* CsRbBr₂ [P-3m1, no. 164], (2+2) SL: DFT-r2SCAN mean high-frequency relative permittivity 2.445, zero-frequency electronic refractive index (directional average) 1.564, birefringence Δn (n_e − n_o) 0.031
* BeMg3SeS3 [Cm]: DFT-PBEsol mean high-frequency relative permittivity 4.655, zero-frequency electronic refractive index (directional average) 2.158
* Cs2PoCl6 [Fm-3m]: DFT-PBEsol mean high-frequency relative permittivity 3.292, zero-frequency electronic refractive index (directional average) 1.815, birefringence Δn (n_e − n_o) 0.000; vs observed: refractive index 1.86 (cubic, at 589 nm)
* Rb₂NaRhI₄Br₂ [C2/m, no. 12]: DFT (LDA) (remark: doubtful) mean high-frequency relative permittivity 4.702, zero-frequency electronic refractive index (directional average) 2.168
* RbKTl₂BrCl₃ [Pm, no. 6]: EV93 mean high-frequency relative permittivity 2.934, zero-frequency electronic refractive index (directional average) 1.713
* ZnIn₂SnO₆ [R3, no. 146], uniaxial [0001] strain of -2.4%: DFT-PBEsol (remark: doubtful) mean high-frequency relative permittivity 5.020, zero-frequency electronic refractive index (directional average) 2.240
* SrCaHf₃O₈ [Cm, no. 8]: r²SCAN+D3(BJ)-ATM mean high-frequency relative permittivity 3.571, zero-frequency electronic refractive index (directional average) 1.890
* RaSnO₃ [Pm-3m, no. 221]: DFT-r2SCAN (remark: doubtful: two programs disagree under PBEsol) mean high-frequency relative permittivity 4.669, zero-frequency electronic refractive index (directional average) 2.161
* AgZn₂AlS₄ [I-42m, no. 121]: r²SCAN+D3(BJ) mean high-frequency relative permittivity 5.422, zero-frequency electronic refractive index (directional average) 2.329, birefringence Δn (n_e − n_o) -0.032
* Ca₄AsTe₂Cl [I4/mmm, no. 139]: BLYP mean high-frequency relative permittivity 6.061, zero-frequency electronic refractive index (directional average) 2.462
* HfSnO₄ [I4₁/a, no. 88]: DFT-r2SCAN mean high-frequency relative permittivity 4.618, zero-frequency electronic refractive index (directional average) 2.149, birefringence Δn (n_e − n_o) -0.085
* CuGaC₄P₂N₂ [Cmm2, no. 35]: DFT-PBEsol mean high-frequency relative permittivity 3.200, zero-frequency electronic refractive index (directional average) 1.789
* Ba₂CuAgCd₂S₅ [Cm, no. 8]: DFT-PBEsol (remark: doubtful) mean high-frequency relative permittivity 7.395, zero-frequency electronic refractive index (directional average) 2.719
* GaAlP2 [C2/m], at 2 GPa: DFT-r2SCAN (remark: doubtful) mean high-frequency relative permittivity 10.27, zero-frequency electronic refractive index (directional average) 3.205
* Cs₂KAc₃Te₆ [C2/m, no. 12]: AK13 mean high-frequency relative permittivity 4.389, zero-frequency electronic refractive index (directional average) 2.095
* α-PbO2-type TiO₂, [001], [100] shear strain component = +5.4%: PBEsol+U mean high-frequency relative permittivity 6.633, zero-frequency electronic refractive index (directional average) 2.575; vs observed: unstrained TiO2 (phase not stated): refractive index 2.58; unstrained TiO2 (rutile, P42/mnm): electronic permittivity 7.37 (weighted mean over directions)
* Ca3BSbO3 [P63/mmc]: DFT-PBEsol mean high-frequency relative permittivity 5.580, zero-frequency electronic refractive index (directional average) 2.362, birefringence Δn (n_e − n_o) -0.126
* MoW₂N₆ [C222, no. 21], pressurized to 1 GPa: r²SCAN+D3(BJ) (remark: doubtful) mean high-frequency relative permittivity 10.03, zero-frequency electronic refractive index (directional average) 3.167
* HgZn₂S₃ [R3m, no. 160]: DFT-PBEsol (remark: doubtful) mean high-frequency relative permittivity 7.552, zero-frequency electronic refractive index (directional average) 2.748
* Na₅CuSbAs [R3m, no. 160]: DFT-PBEsol (remark: doubtful) mean high-frequency relative permittivity 9.398, zero-frequency electronic refractive index (directional average) 3.066
* CsYHgBr₆ [P312, no. 149], pressurized to 1 GPa: DFT-r2SCAN mean high-frequency relative permittivity 3.294, zero-frequency electronic refractive index (directional average) 1.815, birefringence Δn (n_e − n_o) -0.126
* TlSbBr₆ [C2/m, no. 12]: DFT-PBEsol (remark: doubtful) mean high-frequency relative permittivity 5.193, zero-frequency electronic refractive index (directional average) 2.279
* Rb₂NaInI₄ [P2/m, no. 10], biaxial ε_∥ = -1.5%, (100) plane: r²SCAN+D3(BJ)-ATM mean high-frequency relative permittivity 3.431, zero-frequency electronic refractive index (directional average) 1.852
* K₂NaTa₃O₉ [P-3m1, no. 164]: DFT-PBEsol mean high-frequency relative permittivity 5.370, zero-frequency electronic refractive index (directional average) 2.317, birefringence Δn (n_e − n_o) -0.001